DFT results

When an α-In2Se3-type monolayer of Ga2S3 (at -2% biaxial strain, in a form with sixfold metals and the middle anion centred (AbCaB), on the polar form's lattice) is calculated with LDA (remark: not checked against measurements), the energy relative to the polar form is 236.90 meV per 5-atom cell. We ran GGA-PBEsol on an α-phase In2Se3 monolayer (at +4% biaxial strain, in a form with sixfold metals and the middle anion moved along a lattice vector, on the polar form's lattice) (remark: not checked against measurements) and found that its energy relative to the polar form is 98.64 meV per 5-atom cell. We ran GGA-PBEsol on an α-In2Se3-type monolayer of In2S3 (at +4% biaxial strain, in a form with sixfold metals and the middle anion centred (AbCaB), on the polar form's lattice) (remark: not checked against measurements) and found that its energy relative to the polar form is 181.54 meV per 5-atom cell. We ran HSE06 on r²SCAN+rVV10 geometries on the Ga2Se3 analogue of monolayer α-In2Se3 (at -2% biaxial strain, in a form with sixfold metals and the middle anion centred (AbCaB), on the polar form's lattice) (remark: not checked against measurements) and found that its energy relative to the polar form is 420.28 meV per 5-atom cell.